We ran PET-OMAD-S (machine-learned potential) on ordered K0.5Rb0.5Au [P4/mmm, no. 123] (remark: without LO-TO splitting) and found that its highest-frequency Γ mode without LO–TO splitting is 131 cm^-1.
When W5MoN6 [P3m1] is calculated with AM05, the volume per atom is 11.5 Å³ per atom.
When RbFeF6 [R-3m, no. 166] (on the lattice of RbRuF6) is calculated with RS-DDH, the maximum local spin moment is 2.815 μB.
We ran r²SCAN on Os3Al [Fm-3m, no. 225] and found that its density of states N(E) averaged over approximately EF ± 0.2 eV is 0.967 states/eV per atom and its average electron speed at the Fermi level is 2.706 10⁵ m/s.
When FeAs2 (iron diarsenide) [I4/mcm, no. 140] is calculated with HSE, the computed band-gap energy is 0.00 eV. Experimentally, FeAs2 (phase not stated) has a band gap of 0.2 eV (300 to 550 K, thermal gap, resistivity vs temperature).
When MnAl [Pm-3m] (+1.6% biaxial strain in the (110) plane) is calculated with HSE, the computed band-gap energy is 0.00 eV.
We ran r2SCAN+rVV10 on TiSSe [Pmn21] and found that its volume per atom is 21.1 Å³ per atom.
We ran DFT-LDA on Na2MgBrClI2 [Immm, no. 71] and found that its direction-averaged hole mass mh (harmonic mean) is 0.934 m₀.
When chalcopyrite BeGeN2 is calculated with PET-OMat-S (machine-learned potential), the softest optical mode frequency at q = 0 (negative if unstable) is 250.2 cm^-1.
When Ni3Ag [Pmm2] is calculated with PBEsol+DMFT, the largest screened d-shell local moment in the paramagnetic phase is 0.416 μB, the maximum short-time (τ = 0) d-shell moment is 1.028 μB and the quasiparticle mass enhancement 1/Z is 2.720.
We ran optB88-vdW on MgAgF4 [I4/mcm, no. 140] and found that its density of states N(E) averaged over approximately EF ± 0.4 eV is 0.409 states/eV per atom.
We ran r2SCAN+D3(BJ) on CaSbS2Br [C2/m, no. 12] and found that its volume per atom is 26.5 Å³ per atom.
We ran BEEF-vdW on Ga3BP4 [R3m] and found that its softest optical mode frequency at q = 0 (negative if unstable) is 68.55 cm^-1.
When antiperovskite tetrairon nitride is calculated with DFT-LDA, the computed band-gap energy is 0.00 eV.
When Li2TlPO4 [I-42m] is calculated with GGA-PBEsol, the average electron effective mass is 0.71 m₀.
When MgZn3Se3Te [Amm2, no. 38] (-3% biaxial strain in the (001) plane) is calculated with GGA-PBEsol, the volume per atom is 24.1 Å³ per atom.